First-principles data

Q: What does r²SCAN give for interstitial ruthenium (Ru<sub>i</sub>) in 4H-SiC (space group P6<sub>3</sub>mc, #186) (charge-state-specific ground-state geometry) (remark: not checked against measurements)?
A: The minimum principal component of the elastic dipole tensor, charge state +1, Fermi level at the valence band maximum (positive for expansion) is 11.2 eV, the middle eigenvalue of the elastic dipole tensor, charge state +1, E<sub>F</sub> at the valence band maximum (positive for lattice expansion) is 20.4 eV and the largest principal value of the elastic dipole tensor in charge state +1 with the Fermi level at the VBM (positive for lattice expansion) is 25.8 eV.